Computed values

At the PBEsol level, Zr transport along the Σ9 (221) symmetric [1-10]-tilt grain boundary in face-centered cubic Cu (remark: the same calculation in r2SCAN missed its lab check) shows an Em of the substitutional Zr–Cu vacancy pair along [1-10] of 0.99 eV and an Em^[11-4] (Zr interstitial/interstitialcy) of 1.13 eV.